## ferroelectric orthorhombic hafnium oxide, N-H pair (N(O)–Hᵢ), charge +1, spin 1/2, on the O site with 3 Hf at a mean 2.10 Å, about C1 symmetry, nucleus: Hf with 6 O at 2.02 to 2.21 Å and 1 N at 2.49 Å, 2.49 Å from the atom with the most spin
PBEsol on HSE06 geometries results
remark: this charge is never the stable one; the electron may be partly the host's own; the isotropic part lacks core polarization
Hf-177 isotropic HFCC: 9.75 MHz
¹⁷⁷Hf dipolar HFC A_dip (A∥ = A_iso + 2A_dip): 6.66 MHz